[LAK] CHf2N3Zr2 in P3m1, Bi_Zr center (next to 6 N), substitution level 1/8: electronic density of states near the Fermi level (within about 0.4 eV) = 0.248 states/eV per atom
[PBEsol] FeHfPd6 in P4/mmm: electronic density of states near the Fermi level (within about 0.4 eV) = 0.712 states/eV per atom, spin polarization around the Fermi energy = -30.42 %, maximum spin magnetic moment on a single atom = 3.351 μ_B
[PBEsol] Pd3Pt in P-6m2, Cu_Pt center, substitution level 1/9: electronic density of states near the Fermi level (within about 0.4 eV) = 1.655 states/eV per atom
[HISS] Nb2PdSe6 in C2/m: electronic density of states near the Fermi level (within about 0.4 eV) = 0.126 states/eV per atom
[PBEsol] AuGaZr6 in Pm-3, Zn_Ga center, substitution level 1/4: electronic density of states near the Fermi level (within about 0.4 eV) = 0.912 states/eV per atom
[PBEsol] Fe13Ge3 in Pm-3m: electronic density of states near the Fermi level (within about 0.4 eV) = 0.974 states/eV per atom, spin polarization around the Fermi energy = -1.04 %, maximum spin magnetic moment on a single atom = 2.478 μ_B
[r²SCAN+rVV10] 6H-BaFeO3 in P63/mmc, neutral Ba vacancy (site 2 of 2), 30-atom cell: electronic density of states near the Fermi level (within about 0.4 eV) = 0.097 states/eV per atom, spin polarization around the Fermi energy = -85.10 %, total spin magnetic moment of the cell = 22 μ_B, maximum spin magnetic moment on a single atom = 3.829 μ_B
[LDA] Fe3RuY2 in P63/mmc, Zr_Y center, 25% Zr-doped: electronic density of states near the Fermi level (within about 0.4 eV) = 1.136 states/eV per atom, spin polarization around the Fermi energy = -16.83 %, total spin magnetic moment of the cell = 7.894 μ_B, maximum spin magnetic moment on a single atom = 1.442 μ_B
[SOGGA11] Mg5PtY in Cmcm, Ni_Pt center, substitution level 1/6: electronic density of states near the Fermi level (within about 0.4 eV) = 0.490 states/eV per atom
[HSE06] Ag3PdSr2Zn4 in P-4m2: electronic density of states near the Fermi level (within about 0.4 eV) = 0.408 states/eV per atom
[v2-sregTM] NbNiRu2 in P4/mmm, vanadium incorporated on the Nb sublattice, substitution level 1/8: electronic density of states near the Fermi level (within about 0.4 eV) = 0.811 states/eV per atom
[r²SCAN+SOC] Pt6WZn in P4/mmm: electronic density of states near the Fermi level (within about 0.4 eV) = 0.531 states/eV per atom
[r2SCAN] Fe13Ga3 in Amm2, Ge_Ga center (next to 12 Fe and 2 Ga), substitution level 1/6: electronic density of states near the Fermi level (within about 0.4 eV) = 0.517 states/eV per atom, spin polarization around the Fermi energy = -36.37 %, total spin magnetic moment of the cell = 67.59 μ_B, maximum spin magnetic moment on a single atom = 2.808 μ_B
[PBEsol] MgCuP in P63/mmc, Au substituting for Mg, 1 in 24: electronic density of states near the Fermi level (within about 0.4 eV) = 0.113 states/eV per atom
[r2SCAN] CPtSc3 in Imma, V_Sc^× center (15-fold site), 30-site supercell: electronic density of states near the Fermi level (within about 0.4 eV) = 0.695 states/eV per atom
[PBEsol] AlSr2Zn7 in P-4m2 (remark: doubtful: it relaxed to a cell whose proportions differ from the given one's by over 8%): electronic density of states near the Fermi level (within about 0.4 eV) = 0.474 states/eV per atom